r2SCAN meta-GGA gives FePt5As (#123) a formation energy from the elements of -0.3 eV/atom.

r2SCAN meta-GGA gives Zn2MnS3 (Cc) a formation energy from the elements of -1.0 eV/atom.

r2SCAN meta-GGA gives Mg8Zn2Ga (C2/m) a formation energy from the elements of -0.1 eV/atom.

r2SCAN meta-GGA gives RhPt3Zn4 (#123) a formation energy from the elements of -0.6 eV/atom.